Within DFT-LDA, tetragonal ZnNiY2 (space group P4/mmm, No. 123) is found to have a near-Fermi-level density of states (DOS, window half-width ≈ 0.2 eV) of 0.624 states/eV per atom.
orthorhombic In2CuCa (space group Cmcm, No. 63) (at 2 GPa) was studied in HISS, where its near-Fermi-level density of states (DOS, window half-width ≈ 0.2 eV) equals 0.241 states/eV per atom.
Co2IrZn (space group P4/mmm) was studied in WC, where its near-Fermi-level density of states (DOS, window half-width ≈ 0.2 eV) equals 1.622 states/eV per atom, its ⟨vF⟩ equals 2.027 10⁵ m/s, its spin polarization near EF equals -69.45 % and its maximum local spin moment equals 1.740 μB.
Within DFT-LDA, tetragonal RbF2 (space group I4/mmm, No. 139) is found to have a near-Fermi-level density of states (DOS, window half-width ≈ 0.2 eV) of 1.369 states/eV per atom and a ⟨vF⟩ of 1.262 10⁵ m/s.
Within vdW-DF-C09, tetragonal PdNa3 (space group I4/mmm, No. 139) is found to have a near-Fermi-level density of states (DOS, window half-width ≈ 0.2 eV) of 0.344 states/eV per atom and a ⟨vF⟩ of 6.745 10⁵ m/s.
Within HSE06 hybrid DFT, tetragonal HgCa2NSb (space group P4/mmm, No. 123) is found to have a near-Fermi-level density of states (DOS, window half-width ≈ 0.2 eV) of 0.174 states/eV per atom.
Within PBEsol+D3, trigonal GaIn2As2Sb (space group P-3m1, No. 164) (shear strain of +1.12% between the [0001] and [1-100] directions) is found to have a near-Fermi-level density of states (DOS, window half-width ≈ 0.2 eV) of 0.482 states/eV per atom.
orthorhombic Al3PdTaTi (space group Amm2, No. 38) was studied in DFT (PBEsol), where its near-Fermi-level density of states (DOS, window half-width ≈ 0.2 eV) equals 0.461 states/eV per atom, its shear modulus (VRH average) equals 65.42 GPa, its Hill-averaged Young's modulus equals 171.2 GPa, its orientationally averaged unscreened plasma frequency equals 3.443 eV, its ⟨ρλ⟩ (orientational average) equals 17.35 10⁻¹⁶ Ω m² and its Poisson's ratio νH in the Hill approximation equals 0.309.
orthorhombic ZnPtLa2 (space group Amm2, No. 38) was studied in DFT-LDA, where its near-Fermi-level density of states (DOS, window half-width ≈ 0.2 eV) equals 0.935 states/eV per atom and its ⟨vF⟩ equals 2.703 10⁵ m/s.
Within HSE06 hybrid DFT, hexagonal Cd5La (space group P6/mmm, No. 191) (cell parameters taken from LaAg5) is found to have a near-Fermi-level density of states (DOS, window half-width ≈ 0.2 eV) of 0.342 states/eV per atom.
ScAl2 (space group P6/mmm) was studied in DFT-LDA, where its near-Fermi-level density of states (DOS, window half-width ≈ 0.2 eV) equals 0.396 states/eV per atom and its ⟨vF⟩ equals 5.308 10⁵ m/s.
IrCd2 (space group Fm-3m) (on the lattice of IrIn2) was studied in AM05+SOC, where its near-Fermi-level density of states (DOS, window half-width ≈ 0.2 eV) equals 0.613 states/eV per atom and its ⟨vF⟩ equals 3.913 10⁵ m/s.
Within r2SCAN+rVV10, hexagonal Pd5Mn (space group P-62m, No. 189) (remark: not the ground state) is found to have a near-Fermi-level density of states (DOS, window half-width ≈ 0.2 eV) of 0.925 states/eV per atom, a spin polarization near EF of -26.88 % and a maximum local spin moment of 4.288 μB.
orthorhombic HgCu2GeSe2Te2 (space group Fmm2, No. 42) (biaxial ε∥ = +0.8%, (010) plane) was studied in vdW-DF3-opt2, where its near-Fermi-level density of states (DOS, window half-width ≈ 0.2 eV) equals 0.119 states/eV per atom.
tetragonal In3CuPd4 (space group P4/mmm, No. 123) was studied in r2SCAN+SOC, where its near-Fermi-level density of states (DOS, window half-width ≈ 0.2 eV) equals 0.338 states/eV per atom.
Within r2SCAN meta-GGA, hexagonal ZnPtSr (space group P63/mmc, No. 194) (remark: doubtful) is found to have a near-Fermi-level density of states (DOS, window half-width ≈ 0.2 eV) of 0.355 states/eV per atom.